Calculated properties

| Crystal | System | Functional | Remark | Adsorption energy relative to that on the clean surface (positive = destabilized) [eV] |
|---|---|---|---|---|
| atomic O adsorbed on Ru(0001) precovered with 1.9 (MeCp) per nm² | 1.59 nm² cell | rev-vdW-DF2 | this method missed its lab check on clean surfaces; the clean surface's cell may differ in width | 0.03 |